amorphous ternary oxide containing indium and zinc in a mole ratio of 1 to 5, Zn atom (neighbours O at 1.89, 2.00, 2.01 and 2.02 Å; nearest metal Zn at 2.82 Å; 2.85 Å from the defect) at interstitial H (charge 0; as H on metal; nearest metals Zn at 1.7 Å, Zn at 1.7 Å, Zn at 2.5 Å, Zn at 2.9 Å and Zn at 3.0 Å) | HSE06 on r2SCAN geometries (remark: a learned potential made the glass; the structure isn't a minimum in HSE06; this form is never the stable one in HSE06) | s-orbital spin population in the atom's PAW sphere -0.002 electrons | p-electron spin moment of the atom within its PAW sphere -0.002 electrons | l = 2 spin population in the atom's PAW augmentation sphere 0.001 electrons
pristine Mo(110) against a methylated amorphous SiO2 model of SiOCH bearing 2.8 Si-CH3 and 1.4 OH groups per nm², initial uptake of dicarbonyl(methylcyclopentadienyl)(nitrosyl)molybdenum with no inhibitor, precursor supplied at 10 Pa | transition-state theory on rev-vdW-DF2//r2SCAN+rVV10 (no better than guessing on published processes) (remark: this method missed its lab check on sticking probabilities; first steps on ideal surfaces, not a film's selectivity; one patch of a glass that a learned potential made; the slab may have a lower form; this approach missed its lab check on selectivity; uptake on Mo(110) may be too high) | base-10 logarithm of the uptake rate on Mo(110) relative to SiOCH at 150 °C 13.2 | base-10 logarithm of the uptake rate on Mo(110) relative to SiOCH at 250 °C 11.8 | base-10 logarithm of the uptake rate on Mo(110) relative to SiOCH at 350 °C 10.8
beta-silicon nitride (space group #176), arsenic-on-silicon substitution, most stable geometry for each charge state | HSE06 (remark: not checked against measurements) | lowest eigenvalue of the elastic dipole tensor in charge state -3, with the Fermi level at the VBM (positive for lattice expansion) 9.3 eV | elastic dipole P_mid (intermediate eigenvalue, positive for outward expansion of the crystal), charge -3, EF = VBM 15.6 eV | largest principal value of the elastic dipole tensor in charge state -3 with the Fermi level at the VBM (positive for lattice expansion) 20.0 eV
the aqueous cleavage of the Hf-O bond of Hf(OH)3-OSi(OH)3 (a cluster model of a silicate of Hf) by HCl, 3 further explicit waters, etchant at 1 mol/L, its parts already together, a path on which the metal first binds the new group | r2SCAN-D4/SMD//B3LYP-D4 (remark: this method missed its lab check; no saddle was found, so a constrained structure stands in for it; includes the metal's uptake of water; the metal may hold too few waters; forms with a further bridge, which can be much lower, were left out) | G(TS3, Hf-O breaking) − ΣG(isolated reactants) at 25 °C -14.4 kJ mol⁻¹
clean Cu(111) surface, full inhibitor layer of diethyl sulfide (bound by Et2S → C4H9S* + ½ H2), 1.48 nm² periodic slab, molecular surface concentration 2.7 nm⁻² | optB88-vdW//r2SCAN+rVV10 (remark: r2SCAN+rVV10 missed its lab check on layers' densities and losses; the full layer is unfavourable at 200 °C and 100 Pa) | average ΔE of reaction per molecule -0.09 eV | reaction energy of re-inserting the least stable molecule into the layer -0.05 eV
(101)-oriented α-cristobalite SiO2 with 4.9 single surface silanol groups per square nanometer, etch step (*O)TiF3 + HF(g) → *OH + TiF4(g) (HF breaking the last Ti-O back bond; once the site has reacted with 2 HF; Ti in place of the reacting Si atom; the site also has a dative bond to *OH), periodic slab with a lateral area of 1.63 nm² | r2SCAN+rVV10 (remark: this method missed its lab check on barriers; a higher saddle may lie on the way) | activation energy from the adsorbed state 0.88 eV | ETS (relative to separated reactants) 0.30 eV | reverse activation energy relative to the adsorbed products 0.51 eV
gaseous Nb(NtBu)Cl, name: (tert-butylimido)chloroniobium | ωB97M-V//ωB97X-D3(BJ) (remark: not checked against measurements; a ground state's spin is unsure) | adiabatic electron affinity (AEA) 1.41 eV | E(neutral) − E(anion) at the anion's equilibrium geometry 1.73 eV
gas-phase electron-impact dissociative ionization RhCl + e⁻ → Cl⁺ + Rh + 2e⁻ | r2SCAN-D4//ωB97X-D3(BJ) (remark: not checked against measurements; a ground state's spin is unsure; an atom's spin-orbit lowering may be too small) | thermodynamic threshold energy at 0 K 16.60 eV
isolated Ta atom on substrate-free 1H-WS2 single layer with a through-thickness S divacancy, one S atom missing from each face at the same lateral site | rev-vdW-DF2 on r2SCAN+rVV10 geometries (remark: the same calculation in r2SCAN+rVV10 missed its lab check) | Eb at the lowest-energy site, relative to the free atom (positive = bound) 5.79 eV | energy at the top of the pass-through barrier, relative to the atom far from the sheet -1.55 eV | relative energy of the deepest site (zero: adatom on pristine sheet) -3.55 eV | transition-state energy of through-layer migration, adatom on the pristine layer as reference 0.69 eV
InGaZnO4 with an amorphous structure, Zn atom (bonded to 4 O; 3.88 Å from the defect) at an O vacancy (charge +2; the missing O was bonded to 1 In, 1 Ga and 1 Zn; nearest metals Zn at 2.3 Å, In at 2.6 Å, Ga at 2.7 Å, Zn at 3.2 Å and In at 3.4 Å) | r2SCAN (remark: such values missed their lab check; a learned potential made the glass; the sign means little, as η is near 1) | C_Q (e²qQ/h) of ⁶⁷Zn -21.6 MHz | EFG asymmetry parameter η 0.90
monoclinic HfO2 (space group P21/c), interstitial N, charge -1, on the O site with 3 Hf at 2.04 to 2.14 Å, atom: N with 1 O at 1.51 Å and 3 Hf at 2.09 to 2.15 Å, part of the defect | r2SCAN ΔSCF (remark: such values missed their lab check) | N 1s XPS chemical shift vs. N on the O site (q = -1) 2.05 eV | initial-state contribution to the N 1s core-level shift relative to substitutional N on the O site in charge state -1 1.69 eV | core-hole screening contribution to the N 1s binding-energy shift with respect to substitutional N_O with charge -1 0.36 eV
hydroxylated α-Al2O3 (0001) facet with bridge-bonded OH at a surface concentration of 15.3/nm², N atom (bonded to 2 C and Zr; accepting an H bond from O; one of 4 alike) of intact adsorbed Zr(NEtMe)4, surface coverage 0.73 nm⁻² | HSE06 ΔSCF on r2SCAN+rVV10 geometries (remark: not checked against measurements) | N 1s binding energy shift relative to N bonded to 2 C and Zr in gas-phase TEMAZ -0.79 eV
perovskite CaZrO3, (111) film at -2% biaxial strain, space group P21/c, pseudocubic axes a ≤ b ≤ c | PBEsol (remark: the same calculation in PBEsol on the r2SCAN+rVV10 structure missed its lab check) | ion-clamped dielectric constant in the a direction 4.62 | ε∞ along b 4.72 | clamped-ion dielectric constant in the c direction 4.72
aqueous oxidation of the Si-C bond of Si(OH)3-CH2SiH3 (a cluster model of SiC or SiCO) by H2O2, with 3 extra water molecules treated explicitly, 1 mol L⁻¹ etchant, oxidation via a multistep mechanism | ωB97M-V/SMD//B3LYP-D4 (remark: this method missed its lab check; in ωB97M-V/SMD it lies below a neighboring minimum, so is no barrier from that side) | free energy of TS1 with respect to the isolated reactants at 25 °C (Si–O formation with 2 H transfers) 94.7 kJ mol⁻¹
the gas-phase reaction InMe2(NEtMe) → InMe2(NHMe) + C2H4 | CCSD(T)//PBE0-D3(BJ) (remark: not checked against measurements) | single-step enthalpy barrier at 298 K 261.8 kJ mol⁻¹
gaseous Rh(MeCp)(CO), name: carbonyl(methylcyclopentadienyl)rhodium | B2GP-PLYP-D3(BJ)//ωB97X-D3(BJ) (remark: not checked against measurements; lacks the spin-orbit correction) | E(neutral) − E(anion) at the anion's equilibrium geometry 2.03 eV